Relaxed structures from a DFT study of interstitial Zn in Ge4Se3S (P-1)

They can include metastable forms and reference structures, such as a clean host or a free molecule. Learned potentials proposed many of the starting structures, and made any amorphous part.

A periodic cell (Ge32S8Se24Zn, charge +1, net moment 1 μB), relaxed in DD-RSH-CAM:
65
Lattice="-11.7588 0.0165 -0.0215 3.5389 -2.9523 -10.8487 -3.7098 -11.5476 0.0072" pbc="T T T"
Ge -11.809 -13.402 -9.516
Ge -5.951 -13.382 -9.451
Ge -1.107 -7.661 -9.474
Ge -7.018 -7.6 -9.473
Ge -9.339 -10.517 -9.381
Ge -3.486 -10.53 -9.436
Ge 1.288 -4.82 -9.377
Se -2.542 -13.814 -9.211
Se -5.991 -10.862 -9.164
Se -0.113 -10.897 -9.187
Se -9.51 -7.983 -9.172
Se -3.603 -8.001 -9.184
Se -7.26 -5.093 -9.15
Se -1.236 -5.14 -9.17
Se -8.459 -13.579 -9.123
Zn -4.887 -4.476 -8.768
S -3.026 -10.929 -7.059
S -8.934 -10.77 -6.982
Se -0.704 -8.007 -6.956
Se -6.552 -7.947 -6.962
S -10.096 -5.117 -6.994
Se -7.669 -2.193 -6.974
Se -1.769 -2.222 -6.95
S -3.971 -5.232 -6.794
Ge -2.975 -13.33 -6.749
Ge -6.529 -10.468 -6.666
Ge -0.658 -10.537 -6.72
Ge -4.005 -7.65 -6.654
Ge -9.961 -7.534 -6.675
Ge -7.725 -4.768 -6.666
Ge -1.596 -4.778 -6.658
Ge -8.832 -13.165 -6.649
Ge -8.92 -1.292 -4.554
Ge -5.233 -4.149 -4.369
Ge -7.874 -7.002 -4.156
Ge -3.048 -1.233 -4.154
Ge -4.393 -9.753 -4.058
Ge -10.273 -9.702 -4.114
Ge -2.045 -6.946 -4.084
Ge 0.405 -4.012 -4.098
Se -10.157 -12.295 -3.983
S -8.915 -3.626 -3.913
Se -4.286 -12.307 -3.753
S -7.886 -9.4 -3.793
Se -5.332 -6.649 -3.835
Se -11.273 -6.528 -3.786
S -2.914 -3.635 -3.799
S -2.021 -9.338 -3.699
Se -9.549 -0.572 -1.858
Se -5.795 -3.793 -1.825
Ge -8.306 -4.009 -1.656
Ge -5.944 -1.336 -1.677
Se -10.782 -9.407 -1.599
Se -4.956 -9.416 -1.569
Se -8.297 -6.581 -1.611
Se -2.464 -6.492 -1.578
Se -11.773 -3.623 -1.597
Se -3.586 -0.705 -1.596
Ge -7.492 -9.655 -1.397
Ge -2.559 -3.966 -1.386
Ge -13.308 -9.587 -1.347
Ge -10.815 -6.87 -1.269
Ge -4.973 -6.871 -1.286
Ge -0.241 -1.137 -1.242
Ge -8.029 -1.779 -0.356

A periodic cell (Ge32S8Se24Zn), relaxed in DD-RSH-CAM:
65
Lattice="-11.7588 0.0165 -0.0215 3.5389 -2.9523 -10.8487 -3.7098 -11.5476 0.0072" pbc="T T T"
Ge -11.804 -13.404 -9.514
Ge -5.99 -13.379 -9.463
Ge -1.088 -7.657 -9.476
Ge -7.027 -7.556 -9.495
Ge -9.318 -10.502 -9.377
Ge -3.464 -10.535 -9.426
Ge 1.314 -4.834 -9.372
Se -2.542 -13.834 -9.206
Se -5.977 -10.855 -9.156
Se -0.09 -10.891 -9.198
Se -9.513 -7.965 -9.161
Se -3.589 -8.006 -9.186
Se -1.214 -5.144 -9.168
Se -8.498 -13.52 -9.1
Se -7.232 -5.053 -9.143
Zn -4.826 -4.432 -8.874
S -3.005 -10.924 -7.054
S -8.94 -10.736 -6.972
Se -0.688 -8.001 -6.957
Se -6.536 -7.922 -6.982
S -10.077 -5.101 -6.988
Se -7.678 -2.167 -6.982
Se -1.763 -2.219 -6.964
S -3.98 -5.213 -6.86
Ge -2.971 -13.332 -6.751
Ge -0.63 -10.536 -6.728
Ge -6.534 -10.441 -6.657
Ge -3.994 -7.62 -6.664
Ge -9.945 -7.518 -6.659
Ge -1.607 -4.776 -6.657
Ge -7.704 -4.736 -6.662
Ge -8.84 -13.142 -6.635
Ge -8.999 -1.225 -4.529
Ge -5.261 -4.188 -4.347
Ge -10.269 -9.752 -4.132
Ge -7.849 -7.088 -4.111
Ge -2.005 -6.91 -4.055
Ge -11.347 -3.977 -4.114
Ge -3.097 -1.255 -4.118
Se -10.209 -12.34 -3.99
Ge -4.428 -9.736 -4.039
Se -5.286 -6.697 -3.852
S -8.962 -3.517 -3.871
S -7.881 -9.507 -3.825
Se -11.21 -6.514 -3.761
S -2.94 -3.673 -3.804
Se -4.324 -12.309 -3.748
S -2.051 -9.306 -3.696
Se -9.555 -0.515 -1.865
Se -5.887 -3.867 -1.831
Ge -5.931 -1.428 -1.712
Se -10.79 -9.446 -1.617
Se -4.998 -9.414 -1.561
Se -8.121 -6.889 -1.581
Se -2.436 -6.468 -1.57
Ge -8.462 -3.998 -1.564
Se -11.813 -3.589 -1.596
Se -3.608 -0.789 -1.614
Ge -7.575 -9.552 -1.397
Ge -13.328 -9.549 -1.352
Ge -2.606 -3.929 -1.393
Ge -10.635 -6.924 -1.258
Ge -4.955 -6.876 -1.3
Ge -0.247 -1.107 -1.247
Ge -8.005 -1.77 -0.431
